Calculated properties

| Crystal | Case | Functional | Remark | Result |
|---|---|---|---|---|
| stepped Ru(10-15) with one top-plane Ru atom replaced by Sn | - | r²SCAN+rVV10 on rescaled rev-vdW-DF2 geometries | the same calculation in rev-vdW-DF2 missed its lab check on pure metals | E_f(Sn_Ru) with μ_Sn from solid α-Sn and μ_Ru from solid Ru -2.49 eV; energy of the impurity at this site relative to the same kind of site 3.9 Å deep (negative means more stable here) -3.05 eV |
| low-cristobalite SiO₂ (101) facet terminated by single silanols at 4.9/nm² | C atom (in C6H17N2OZr; bonded to 2 H, N and C; one of 2 alike) of the adsorbed product of the step O-Zr(NEtMe)3* + H2O → O-Zr(NEtMe)2(OH)* + HNEtMe (earlier: Zr(NEtMe)4 binds at O-H and loses NEtMe as HNEtMe), θ = 0.61 nm⁻² | r²SCAN on r²SCAN+rVV10 geometries | the product may have lower forms | ground-state partial charge on C from Bader analysis 0.39 e; Bader charge on core-ionised C, counting the hole's positive charge -0.73 e; increase in the adsorbate's Bader electron population with the core hole (an overestimate of the charge transfer) 0.08; highest minus lowest initial-state C 1s core-level shift (CLS) among like atoms 0.11 eV |